compound	space group	case	method	remark	result
Al2TeSCl2	Cm, no. 8	-	r2SCAN+rVV10	-	minimum Al–Cl interatomic distance 2.10 Å; minimum Al–S interatomic distance 2.33 Å; minimum Al–Te interatomic distance 2.60 Å
TlCoPaS3	Cmcm, no. 63	300 K	r²SCAN	-	median mean free path (MFP) of heat-conducting phonons 4.9 nm; median group velocity v_g of the heat carriers 1.3 km s⁻¹; thermal-conductivity-weighted median phonon lifetime 3.7 ps
NaInO2	R-3m, no. 166	positive charge carriers (holes)	r2SCAN + SOC	-	Seebeck coefficient α for a doping density of 1e+18/cm³ at 900 K 937 μV/K; Seebeck coefficient α for a doping density of 1e+19/cm³ at 900 K 739 μV/K; Seebeck coefficient α for a doping density of 1e+20/cm³ at 900 K 540 μV/K; Seebeck coefficient α for a doping density of 1e+21/cm³ at 900 K 342 μV/K
α-Ba2ZrF8	-	-	r²SCAN	-	maximum phonon frequency 533 cm-1; highest LO phonon frequency at Γ 532 cm-1; average phonon frequency 245 cm-1; Debye characteristic temperature from the first moment of the phonon spectrum 470 K; largest phonon DOS gap 0 cm-1; phonon zero-point energy E_ZP 45.6 meV/atom
MnGeTeO6	P312, no. 149	600 K	r2SCAN+U	-	size of cubic forces relative to harmonic forces in per cent for classical thermal motion 17; 4ph percentage of the scattering rate of heat-carrying modes 9; percentage of lattice thermal conductivity from wave-like tunnelling 8
Fe6GaGe	P4/mmm, no. 123	-	PBEsol	-	λ_ep (minority spin) 0.36; transport e-ph coupling strength of minority-spin electrons 0.37
TiW3	Immm	-	PBEsol + SOC	-	energy of the highest-frequency phonon mode 37 meV
Sr3PbF8	I4/mmm, no. 139	-	r²SCAN	-	centroid of the Sr-projected phonon DOS 146 cm-1; centroid of the Pb-projected phonon DOS 83 cm-1; centroid of the F-projected phonon DOS 237 cm-1
BiSc3(BO3)4	R32, no. 155	-	r²SCAN	signs depend on the cell's orientation	second-order NLO tensor element d11 4.90 pm/V
InCr5S8	C2/m	-	r²SCAN	-	minimum Cr–S interatomic distance 2.36 Å; minimum In–S interatomic distance 3.32 Å
pretulite (ScPO4)	-	positive charge carriers (holes)	r2SCAN + SOC	-	Seebeck coefficient α for a doping density of 1e+18/cm³ at room temperature 647 μV/K; Seebeck coefficient α for a doping density of 1e+19/cm³ at room temperature 449 μV/K; Seebeck coefficient α for a doping density of 1e+20/cm³ at room temperature 254 μV/K; Seebeck coefficient α for a doping density of 1e+21/cm³ at room temperature 93 μV/K
ScPdGe	P-62m, no. 189	-	r²SCAN	-	phonon energy ħω below which 50% of the resistivity ρ(77 K) arises 10 meV
Ba2ZnZrS5	Cmc21, no. 36	electron transport	HSE06 + SOC	-	Seebeck coefficient α for a doping density of 1e+18/cm³ at 600 K -571 μV/K; Seebeck coefficient α for a doping density of 1e+19/cm³ at 600 K -373 μV/K; Seebeck coefficient α for a doping density of 1e+20/cm³ at 600 K -182 μV/K; Seebeck coefficient α for a doping density of 1e+21/cm³ at 600 K -36 μV/K
Mg3TeO6	R3, no. 146	-	r²SCAN	-	elastic tensor component C11 287 GPa; elastic tensor component C12 107 GPa; elastic tensor component C13 79.4 GPa; elastic tensor component C33 263 GPa; elastic tensor component C44 81.9 GPa; elastic tensor component C14 13.1 GPa
Mg2TeSe	I-42d, no. 122	-	r2SCAN+rVV10 and r2SCAN	-	elastic tensor component C11 55.9 GPa; elastic tensor component C12 38.7 GPa; elastic tensor component C13 38.8 GPa; elastic tensor component C33 55.6 GPa; elastic tensor component C44 22.2 GPa; elastic tensor component C66 21.7 GPa
CoAl4B2O10	P21/c	at 300 K	r2SCAN+U	-	intragrain lattice thermal conductivity along a for a grain size of 100 nm 7.0 W/m-K; lattice contribution to the thermal conductivity along b within one grain of size 100 nm 9.1 W/m-K; κ_L ∥ c (within one 100 nm grain) 7.0 W/m-K
ν-DyBO3	-	-	r²SCAN	-	minimum B–O interatomic distance 1.35 Å; minimum Dy–O interatomic distance 2.21 Å
BaTiTeO6	P-31c, no. 163	-	r²SCAN	-	Fröhlich α (electrons) 4.32; electron polaron binding energy E_p 245 meV; effective LO phonon energy ħω_LO 58 meV
SrAs3	C2/m, no. 12	positive charge carriers (holes)	r2SCAN + SOC	The undoped crystal's own electrons and holes change the coefficient by 10 μV/K or more up to 10²⁰ per cm³ at 300 K, up to 10²⁰ at 600 K and up to 10²⁰ at 900 K, and the second set's often at heavier doping and lower temperature too. Those values, of which some even have their sign reversed, hang on the overlap, and on giving electrons and holes the same relaxation time. r2SCAN can close a real gap	Seebeck coefficient α for a doping density of 1e+18/cm³ at 600 K 7 μV/K; Seebeck coefficient α for a doping density of 1e+19/cm³ at 600 K 9 μV/K; Seebeck coefficient α for a doping density of 1e+20/cm³ at 600 K 30 μV/K; Seebeck coefficient α for a doping density of 1e+21/cm³ at 600 K 24 μV/K
Rb2ZrAs2S6	P-3	-	r2SCAN+rVV10	-	vibrational Helmholtz energy A_vib at 50 K 32 meV/atom; vibrational Helmholtz energy A_vib at 100 K 27 meV/atom; vibrational Helmholtz energy A_vib at 200 K 5 meV/atom; vibrational Helmholtz energy A_vib at 298 K -27 meV/atom; vibrational Helmholtz energy A_vib at 600 K -168 meV/atom; vibrational Helmholtz energy A_vib at 1000 K -413 meV/atom
Sr4O(SeO3)Se2	Pm, no. 6	-	r²SCAN	-	elastic tensor component C44 29.6 GPa; elastic tensor component C55 20.3 GPa; elastic tensor component C66 15.9 GPa; elastic tensor component C15 -2.2 GPa; elastic tensor component C25 1.3 GPa; elastic tensor component C35 -4.6 GPa
anatase (TiO2)	-	positive charge carriers (holes)	HSE06 + SOC	-	Seebeck coefficient α for a doping density of 1e+18/cm³ at room temperature 671 μV/K; Seebeck coefficient α for a doping density of 1e+19/cm³ at room temperature 473 μV/K; Seebeck coefficient α for a doping density of 1e+20/cm³ at room temperature 278 μV/K; Seebeck coefficient α for a doping density of 1e+21/cm³ at room temperature 119 μV/K
Ca2AgSbO6	P21/m	-	r²SCAN	-	cell volume per atom 12.8 Å³ per atom
W3Se4S2	P-6m2, no. 187	-	r2SCAN and r2SCAN+rVV10	-	largest component of the Pockels tensor 0.08 pm/V; largest EO figure of merit n³r 4.06 pm/V; largest electro-optic n³r normalised to the permittivity along the field 0.30 pm/V